Calculated properties

1. borophosphosilicate glass (BPSG) with 3 B and 2 P atoms per 14 Si atoms (Si₂₈B₆P₄O₇₅ cell), reaction P=O + H2 → P(H)-OH of one molecule with one P=O bond, at one 1.46 Å bond picked as typical, with the attacked P bonded to 4 O, and the double bond's O to 1 P: r²SCAN+rVV10 (remark: not checked against measurements; the glass is a bond-switching model) ΔE(free molecule + empty glass → pre-reaction complex) -0.10 eV
2. amorphous silicon oxycarbide with 9% C and no H (modelled as Si42C10O64), reaction Si-C + HCl → Si-Cl + H-C of one molecule with one Si-C bond, at one 1.97 Å bond picked for a low transition state, with the attacked Si bonded to 2 O and 2 C, and the leaving C to 4 Si at angles of 84°, 104° and 129° to the bond: rev-vdW-DF2 on r²SCAN+rVV10 geometries (remark: not checked against measurements; the glass is a bond-switching model) ΔE(free molecule + empty glass → pre-reaction complex) -0.28 eV
3. amorphous SiO_x (x = 1.75) in a supercell of composition Si₄₀O₇₀, reaction Si-O + HBr → Si-Br + H-O of one molecule with one Si-O bond, one Si–O–Si linkage of 135° picked for low TS energy, reacting bond 1.65 Å, with 3 O and 1 Si on the attacked Si and 2 Si on the leaving O: r²SCAN on r²SCAN+rVV10 geometries (remark: not checked against measurements; the glass is a bond-switching model) ΔE(free molecule + empty glass → pre-reaction complex) 0.16 eV
4. a-BN (sp²), reaction B-N + H2S → B-SH + H-N of one molecule with one B-N bond, scission of a representative 1.46 Å bond, with 3 N around the attacked boron and 3 B around the leaving nitrogen, whose other bonds lie 121° and 129° from it: r²SCAN+rVV10 (remark: not checked against measurements; the glass is a bond-switching model) ΔE(free molecule + empty glass → pre-reaction complex) -0.53 eV
5. As₂Se₃ (amorphous), reaction Se-Se + H2O → Se-OH + H-Se of one molecule with one Se-Se bond, reacting bond 2.36 Å long, chosen for a low transition-state energy, attacked atom Se bonded to 1 Se and 1 As, leaving atom Se bonded to 1 Se and 1 As, angle 99° to the bond: rev-vdW-DF2 on r²SCAN+rVV10 geometries (remark: not checked against measurements; a learned potential made the glass) ΔE(free molecule + empty glass → pre-reaction complex) -0.17 eV
6. Si₃₂P₄O₇₄ model of phosphosilicate glass with one phosphorus atom per eight silicon atoms, reaction Si-O + H2S → Si-SH + H-O of one molecule with one Si-O bond, for one representative 1.62 Å Si–O bond, attacked Si coordinated by 4 O, leaving O by 2 Si, Si–O–Si angle 148°: rev-vdW-DF2 on r²SCAN+rVV10 geometries (remark: not checked against measurements; the glass is a bond-switching model) ΔE(free molecule + empty glass → pre-reaction complex) 0.79 eV
7. GeSe (amorphous), reaction Ge-Se + NH3 → Ge-NH2 + H-Se of one molecule with one Ge-Se bond, breaking one 2.5 Å bond, chosen for its low saddle-point energy, between an attacked Ge with 2 Se ligands and a leaving Se linking 2 Ge at an angle of 93°: rev-vdW-DF2 on r²SCAN+rVV10 geometries (remark: not checked against measurements; a learned potential made the glass) ΔE(free molecule + empty glass → pre-reaction complex) -0.31 eV
8. amorphous SiOCN with 11 at.% H (Si₄₀O₄₀N₁₈C₁₀H₁₄ model), reaction Si-N + H2S → Si-SH + H-N of one molecule with one Si-N bond, one site chosen for a low-lying product: 1.75 Å bond, attacked Si with 2 O and 2 N neighbors, leaving N with 3 Si neighbors, angles to the bond 125° and 126°: PBE0-D3(BJ) on r²SCAN+rVV10 geometries (remark: not checked against measurements; the glass is a bond-switching model) ΔE(free molecule + empty glass → pre-reaction complex) -0.63 eV
9. hydrogenated amorphous silicon carbonitride (SiCN:H) with 21% H (modelled as Si46N32C26H28), reaction Si-N + H2 → Si-H + H-N of one molecule with one Si-N bond, at one 1.81 Å bond picked as typical, with the attacked Si bonded to 3 N and 1 C, and the leaving N to 3 Si at angles of 113° and 121° to the bond: rev-vdW-DF2 on r²SCAN+rVV10 geometries (remark: not checked against measurements; the glass is a bond-switching model; other bonds change too; this glass's gap and easiest reactions may be those of defects) ΔE(free molecule + empty glass → pre-reaction complex) 0.62 eV
10. silicon (amorphous, hydrogenated, 10 at.% H, cell formula H₁₂Si₁₀₈), reaction Si-H + NH3 → Si-NH2 + H2 of one molecule with one Si-H bond, at a 1.5 Å bond chosen as representative, where the Si under attack has one H neighbor at 1.50 Å and three Si at 2.30, 2.32 and 2.32 Å, and the leaving H is bound to 1 Si: PBE0-D3(BJ) on r²SCAN+rVV10 geometries (remark: not checked against measurements; a learned potential made the glass; other bonds change too; some cells of the glass have a lower form) ΔE(free molecule + empty glass → pre-reaction complex) -0.57 eV
11. amorphous GeS2, reaction Ge-S + HCl → Ge-Cl + H-S of one molecule with one Ge-S bond, at one 2.27 Å bond picked as typical, with the attacked Ge bonded to 4 S, and the leaving S to 2 Ge at an angle of 82° to the bond: r²SCAN+rVV10 (remark: not checked against measurements; a learned potential made the glass) ΔE(free molecule + empty glass → pre-reaction complex) -0.36 eV
12. hydrogenated amorphous carbon (a-C:H) with 36% H (modelled as C96H54), reaction C=C + NH3 → C(NH2)-CH of one molecule with one C=C bond, at one 1.35 Å bond picked for a low transition state and for a low product, with the attacked C bonded to 1 H and 2 C, and the double bond's other C to 1 H and 2 C at angles of 118° and 126° to the bond: rev-vdW-DF2 on r²SCAN+rVV10 geometries (remark: not checked against measurements; the glass is a bond-switching model) ΔE(free molecule + empty glass → pre-reaction complex) -0.39 eV